When an O atom (bonded to 1 In, 1 Ga and 1 Zn; 3.81 Å from the defect) at interstitial H (charge -1; as a hydroxyl; nearest metals Zn at 2.4 Å, Zn at 2.5 Å, In at 2.7 Å, Zn at 2.9 Å and Zn at 3.3 Å) in amorphous 5:1:6 indium-gallium-zinc oxide is calculated with DFT-r2SCAN (remark: not checked against measurements; a learned potential made the glass; it may ionize in a larger cell; metals trap two of the electrons, and in HSE06 such forms are almost never as stable as charge +1; without the cell's charged background, about 0.2 eV higher per unit of positive charge; with the core hole its sign may differ), the ΔEB(O 1s, initial state) with respect to the pristine-film O average is -0.17 eV and the initial-state contribution to the O 1s binding energy shift, referenced to the same atom with no defect present is 0.17 eV.
When Ag solute substituting for Cu at the edge dislocation with Burgers vector 1/2⟨110⟩ in Cu (space group Fm-3m, cubic) (Burgers vector 1/2⟨110⟩, line along ⟨112⟩, glide plane (111), one defect per 8.7 Å of line) is calculated with DFT-PBEsol, the Ag nearest-neighbour distance at the dislocation core is 2.53 Å, the Löwdin atomic charge of Ag at the dislocation core is 0.20 e, the core-centre distance of the minimum-energy site is 4.3 Å and the excess Voronoi volume of its most stable site in the clean dislocation core is 5.9 %.